Computed values

DFT-LDA run on HfSSe (Se-Hf-S from the top) on HfS2 in the AbC BcA stacking, anion positions in capital letters, lowest plane first, strained to remove the lattice mismatch (remark: not checked against measurements) finished: valence band maximum with respect to the top-surface vacuum level = -5.740 eV, CBM vs. vacuum (top surface) = -5.556 eV